Computed values

Compound  Symmetry  System  Functional  Remark  Result
orthorhombic Ca2Zn7In intermetallic  C222, #21  Cu on the Zn site (Cu_Zn) (site 3 of 5), 1 in 21  r²SCAN  -  electronic DOS in a window of about ±0.4 eV centered on the Fermi energy 0.410 states/eV per atom
monoclinic Co2Ni2GeSi3  Pm, #6  Fe on the Co site (Fe_Co) (10-fold site), 1 in 8  HSE12s  -  electronic DOS in a window of about ±0.4 eV centered on the Fermi energy 0.166 states/eV per atom; spin polarization near E_F 35.41 %; net μ_spin per cell 8.948 Bohr magnetons; largest atomic spin magnetic moment 2.604 Bohr magnetons
D019 Ti3Sn  -  Pb on the Sn site (Pb_Sn), 1 in 6  GGA-PBEsol  -  electronic DOS in a window of about ±0.4 eV centered on the Fermi energy 1.222 states/eV per atom
monoclinic Hf2Pt3Se5Te5  Cm, #8  Cl on the Se site (Cl_Se) (site 1 of 5), 1 in 10  r²SCAN  -  electronic DOS in a window of about ±0.4 eV centered on the Fermi energy 0.199 states/eV per atom
YGa5Al  P4/mmm  -  TASK  -  electronic DOS in a window of about ±0.4 eV centered on the Fermi energy 0.326 states/eV per atom
cubic Co16Ga15Ni intermetallic  Fm-3m, #225  -  r²SCAN  -  electronic DOS in a window of about ±0.4 eV centered on the Fermi energy 0.584 states/eV per atom
rhombohedral cobalt palladium silicide CoPdSi4  R-3m, #166  neutral Si-on-Co antisite defect (Si_Co), 24-atom cell  HSE  -  electronic DOS in a window of about ±0.4 eV centered on the Fermi energy 0.218 states/eV per atom
monoclinic rubidium oxide RbO8  C2/m, #12  -  HSE  -  electronic DOS in a window of about ±0.4 eV centered on the Fermi energy 0.180 states/eV per atom
tetragonal cesium silver chloride CsAgCl3  I4/mmm, #139  neutral Ag-on-Cl antisite defect (Ag_Cl) (5-fold site), 40-atom cell  r²SCAN+SOC  -  electronic DOS in a window of about ±0.4 eV centered on the Fermi energy 0.247 states/eV per atom
Hf2TaS4Se2  P-3m1  -  HSE06+D3(BJ)  -  electronic DOS in a window of about ±0.4 eV centered on the Fermi energy 0.241 states/eV per atom
Li3SrNb4O12  Im-3  S substituting for O, 1 in 24  GGA-PBEsol  -  electronic DOS in a window of about ±0.4 eV centered on the Fermi energy 0.163 states/eV per atom
CuAl2O4  Fd-3m  Na substituting for Cu, 1 in 4  GGA-PBEsol  -  electronic DOS in a window of about ±0.4 eV centered on the Fermi energy 0.387 states/eV per atom; spin polarization near E_F -67.47 %; net μ_spin per cell 4 Bohr magnetons; largest atomic spin magnetic moment 0.765 Bohr magnetons
θ-MnN  I4/mmm, #139  Ni on the Mn site (Ni_Mn), 1 in 16  r²SCAN  -  electronic DOS in a window of about ±0.4 eV centered on the Fermi energy 0.291 states/eV per atom; spin polarization near E_F 2.72 %; largest atomic spin magnetic moment 3.478 Bohr magnetons
hexagonal scandium telluride ScTe  P6_3/mmc, #194  Se on the Te site (Se_Te) (site 2 of 2), 1 in 16  GGA-PBEsol  -  electronic DOS in a window of about ±0.4 eV centered on the Fermi energy 0.643 states/eV per atom
hexagonal manganese tin antimonide Mn4SnSb3  P-6m2, #187  neutral missing Mn atom (v_Mn) (next to 2 Mn and 6 Sb), 32-atom cell  GGA-PBEsol  -  electronic DOS in a window of about ±0.4 eV centered on the Fermi energy 0.704 states/eV per atom; spin polarization near E_F -22.40 %; net μ_spin per cell 41.01 Bohr magnetons; largest atomic spin magnetic moment 2.997 Bohr magnetons
La6Rh4Pd  I-42m  Ni substituting for Pd, 1 in 4  GGA-PBEsol  -  electronic DOS in a window of about ±0.4 eV centered on the Fermi energy 0.652 states/eV per atom
tetragonal MgYAu2 intermetallic  P4/mmm, #123  -  DFT-LDA  -  electronic DOS in a window of about ±0.4 eV centered on the Fermi energy 0.516 states/eV per atom
Mg2CoIrSn2  P-4m2  -  GGA-PBEsol  -  electronic DOS in a window of about ±0.4 eV centered on the Fermi energy 0.529 states/eV per atom; isotropic shear modulus μ (Hill approximation) 30.03 GPa; VRH Young's modulus 80.85 GPa; ΔH_mix relative to MgCoSn (P4/nmm) and MgIrSn (P4/nmm) 8.149 meV/atom; Poisson's ratio (Voigt–Reuss–Hill average) 0.346
orthorhombic VBr2I  Cmcm, #63  -  MVS  -  electronic DOS in a window of about ±0.4 eV centered on the Fermi energy 0.599 states/eV per atom; spin polarization near E_F 99.62 %; largest atomic spin magnetic moment 1.890 Bohr magnetons
orthorhombic tantalum molybdenum selenide TaMo3Se8  Imm2, #44  -  r²SCAN+D3(BJ)  -  electronic DOS in a window of about ±0.4 eV centered on the Fermi energy 0.293 states/eV per atom
tetragonal hafnium zirconium titanium arsenide HfZrTi2As2  I4mm, #107  neutral As-on-Zr antisite defect (As_Zr), 30-atom cell  SOGGA11  -  electronic DOS in a window of about ±0.4 eV centered on the Fermi energy 0.613 states/eV per atom
trigonal Mg3Y3Ir2Zn intermetallic  P31m, #157  -  GGA-PBEsol  -  electronic DOS in a window of about ±0.4 eV centered on the Fermi energy 0.633 states/eV per atom
tetragonal lanthanum platinum zinc silicide LaPt2ZnSi  P4/nmm, #129  -  SG4  -  electronic DOS in a window of about ±0.4 eV centered on the Fermi energy 0.689 states/eV per atom
trigonal Ni3Au2CuSn6 intermetallic  P-31m, #162  neutral Au self-interstitial (Au_i), 36-atom cell  vdW-DF-C09  -  electronic DOS in a window of about ±0.4 eV centered on the Fermi energy 0.422 states/eV per atom
hexagonal tantalum nickel silicide TaNiSi  P-62m, #189  As on the Si site (As_Si) (next to 3 Ni and 6 Ta), 16.7% As  HSE  -  electronic DOS in a window of about ±0.4 eV centered on the Fermi energy 0.441 states/eV per atom
Ti5Pt3  P-4m2  Cu substituting for Pt (12-fold site), 1 in 12  r²SCAN  -  electronic DOS in a window of about ±0.4 eV centered on the Fermi energy 0.808 states/eV per atom
rhombohedral Ag12In6Sn intermetallic  R-3, #148  neutral Sn-on-Ag antisite defect (Sn_Ag) (10-fold site), 38-atom cell  r²SCAN  -  electronic DOS in a window of about ±0.4 eV centered on the Fermi energy 0.284 states/eV per atom
monoclinic Ti6MoCo5 intermetallic  C2/m, #12  -  MS1  doubtful: the cells may be in different spin or electronic states, so their differences needn't come from the stated change  electronic DOS in a window of about ±0.4 eV centered on the Fermi energy 0.968 states/eV per atom
rhombohedral titanium tantalum carbide Ti5Ta3C4  R3m, #160  neutral missing Ti atom (v_Ti) (site 3 of 3), 24-atom cell  DFT-LDA  doubtful: the average over energy may be far from the value at the Fermi level itself, and can even change the other way  electronic DOS in a window of about ±0.4 eV centered on the Fermi energy 0.619 states/eV per atom
Sr3NbTi2O9  P-3m1  Cl substituting for O (next to 2 Ti), 1 in 27  GGA-PBEsol  -  electronic DOS in a window of about ±0.4 eV centered on the Fermi energy 0.209 states/eV per atom
tetragonal CaLa2CSn  P4/mmm, #123  neutral interstitial N (N_i), 30-atom cell  GGA-PBEsol  -  electronic DOS in a window of about ±0.4 eV centered on the Fermi energy 0.411 states/eV per atom
orthorhombic calcium palladium arsenide CaPdAs  Amm2, #38  -  SOGGA  -  electronic DOS in a window of about ±0.4 eV centered on the Fermi energy 0.453 states/eV per atom